Task: estimate the derived from HSE06, and from the study of self-trapping (r2SCAN, with the carrier's self-interaction removed), with any spin-orbit correction result for LiSc$_{12}$(NH)(NH$_{2}$)$_{5}$F$_{30}$ (P1).
Answer: theoretical energy gap, corrected for any spin-orbit coupling, minus the depth of the self-trapped hole (STH) state measured from the VBM 2.01 eV

Task: estimate the derived from HSE06, and from the study of self-trapping (r2SCAN+rVV10, with the carrier's self-interaction removed), with any spin-orbit correction result for TlSbF$_{6}$ (R-3).
Answer: theoretical energy gap, corrected for any spin-orbit coupling, minus the depth of the self-trapped hole (STH) state measured from the VBM 2.87 eV

Task: estimate the derived from HSE06, and from the study of self-trapping (r2SCAN, with the carrier's self-interaction removed), with any spin-orbit correction result for K$_{5}$NaLiAl$_{3}$Ge$_{2}$O$_{12}$ (P1).
Answer: theoretical energy gap, corrected for any spin-orbit coupling, minus the depth of the self-trapped hole (STH) state measured from the VBM 2.38 eV

Q: What does derived from HSE06, and from the study of self-trapping (r2SCAN+rVV10, with the carrier's self-interaction removed), with any spin-orbit correction give for K$_{15}$BaO(CN$_{2}$)$_{7}$(OH) (Cm)?
A: The theoretical energy gap, corrected for any spin-orbit coupling, minus the depth of the self-trapped hole (STH) state measured from the VBM is 3.07 eV.